Calculated properties

tetragonal Sn₄AlLi₃La₂ (space group P-4m2), in the unit cell of La₂Ag₃AlSn₄ by GGA-PBEsol -> mean nearest-neighbour distance 2.838 Å, avg. 1NN shell distance (Li site) 2.734 Å
tetragonal Na₂K₂PoS (space group P4/nmm) by GGA-PBEsol (remark: doubtful) -> mh* (harmonic average over directions) 0.554 m_e
ZrCdAl2 (space group P4/mmm) by LDA -> lowest ω_opt(Γ) (< 0 if imaginary) 127.6 cm-1
tetragonal dinickel boride (space group I4/mcm) by PBEsol+DMFT -> largest paramagnetic-state d-shell local moment at long times 0.070 μ_B, largest equal-time local magnetic moment of any d shell 1.040 μ_B, effective mass enhancement 1.359